Calculated properties

r2SCAN meta-GGA gives MnPd2Cu (space group No. 225) (remark: without LO-TO splitting) an ω_max(Γ) of 219 cm^-1.